DFT results

With r²SCAN+rVV10, we obtain for a (-212)-oriented Cs6Pb5InBr18 surface (P-1) a surface energy of 0.24 J/m2.